formula & space group & theory & remark & ΔEf [eV per atom] \\
\hline
TaNbRu2Ni4 & Pmm2 & r²SCAN & - & -0.29 \\
Pb2HgS3 & I4/mmm & HSE06 & doubtful: it includes the strain energy of another functional's geometry & -0.38 \\